1. Zr₈CO₃ (C2/m, No. 12): PBEsol density 6.84 g/cm³, energy above competing phases 84 meV/atom, states at Fermi level 0.74 per eV per atom
2. Sc₇Mg₅ (Cm, No. 8): r2SCAN density 2.51 g/cm³, energy above competing phases 37 meV/atom, cohesive energy 3.06 eV/atom, states at Fermi level 0.75 per eV per atom
3. C₂ONSF (Pca2₁, No. 29): r2SCAN+rVV10 density 1.88 g/cm³, energy above competing phases 267 meV/atom, cohesive energy 5.02 eV/atom
4. Li₁₆Fe₈CrB₇O₃₂ (P1, No. 1): r2SCAN+U density 3.23 g/cm³, energy above competing phases 79 meV/atom
5. clinopyroxene CaMnGe₂O₆: r2SCAN+U density 4.50 g/cm³, energy above competing phases -12 meV/atom
6. CoBe₃ (Fm3̄m, No. 225): r2SCAN density 4.35 g/cm³, energy above competing phases 86 meV/atom, cohesive energy 4.17 eV/atom, states at Fermi level 0.41 per eV per atom
7. Eu₂MgGa₃ (Cm, No. 8): r2SCAN density 6.34 g/cm³, energy above competing phases 21 meV/atom, cohesive energy 2.94 eV/atom, states at Fermi level 0.62 per eV per atom
8. Pt6Si5 (P21/m): r2SCAN+rVV10 density 13.05 g/cm³, energy above competing phases 0 meV/atom, cohesive energy 6.23 eV/atom, states at Fermi level 0.12 per eV per atom [observed: density = 13.373 g/cm³ (X-ray)]
9. wadeite-type Rb₂SnSi₃O₉: r2SCAN+rVV10 density 4.07 g/cm³, energy above competing phases -56 meV/atom, cohesive energy 5.75 eV/atom
10. CuC₆O₂NH₄ (Fdd2, No. 43): r2SCAN+rVV10 density 2.13 g/cm³, energy above competing phases 247 meV/atom, cohesive energy 5.26 eV/atom
11. AgCdGaTe₃ (I4̄2d, No. 122): r2SCAN+rVV10 density 5.90 g/cm³, energy above competing phases 10 meV/atom, cohesive energy 2.87 eV/atom
12. Cs₂₄Pr₈GaSb₁₅O₄₈ (P3m1, No. 156): r2SCAN density 5.17 g/cm³, energy above competing phases 10 meV/atom
13. AcTe₂S (Cmcm, No. 63): r2SCAN density 6.84 g/cm³, energy above competing phases -18 meV/atom, cohesive energy 4.26 eV/atom, states at Fermi level 0.16 per eV per atom
14. Sc₃NbO (Pm3̄m, No. 221): r2SCAN density 4.66 g/cm³, energy above competing phases 127 meV/atom, cohesive energy 5.43 eV/atom, states at Fermi level 0.88 per eV per atom
15. ZnInAsTe (R3m, No. 160): r2SCAN+rVV10 density 5.64 g/cm³, energy above competing phases 10 meV/atom, cohesive energy 2.91 eV/atom
16. purple gold (AuAl₂): r2SCAN density 7.68 g/cm³, energy above competing phases -183 meV/atom, cohesive energy 4.02 eV/atom, states at Fermi level 0.29 per eV per atom [observed: density = 7.5 g/cm³ (C1)]